Calculated properties

We ran rev-vdW-DF2 on ZrI₄* → ZrI₃* + I* over the clean Al-terminated D023-ZrAl₃(110) surface (remark: this method puts whole depositions too far uphill) and found that its ΔEr (each adsorbed species calculated separately) is 0.07 eV. When an ordered monolayer of the phosphonic acid C6H7O3P (R-PO(OH)2 → RPO3H* + ½ H2, R = phenyl) on bare Pt(111) surface (4.28 molecules per nm², 2 per cell) is calculated with optB88-vdW on rev-vdW-DF2 geometries (remark: not checked against measurements; noisy by about 0.05 eV), the Φ_bare is 5.99 eV. We ran r²SCAN on an H atom (neighbours In at 1.73 Å (which has 3 O), In at 2.20 Å (4 O); nearest O at 2.39 and 2.71 Å) at an O vacancy holding one H (charge +1; as H on metal; the missing O was bonded to 2 In and 2 Zn; nearest metals Zn at 2.0 Å, In at 2.1 Å, In at 2.1 Å, Ga at 3.7 Å and Ga at 3.7 Å) in a-InGaZnO (In:Ga:Zn = 5:1:6) (remark: such values missed their lab check, which had only other elements; a learned potential made the glass; includes a lasting rearrangement of the glass) and found that its ²H NMR quadrupolar coupling parameter C_Q is 0.066 MHz and its EFG asymmetry parameter η is 0.30. When the Cu-doped Σ3 (112)[11̄0] symmetric tilt grain boundary of fcc Al (substituting for Al, 5.12 solute atoms per nm²) is calculated with LAK + Landauer transport (remark: the same calculation in r2SCAN missed its lab check on pure metals' clean boundaries; may not be converged), the ΔRA relative to the clean boundary is 0.073 fΩ m², the ASR (area-specific resistance) is 0.423 fΩ m², the average reflection probability R is 37.0 % and the Landauer conductance per unit cross-sectional area is 0.8732 ×10¹⁵ S/m².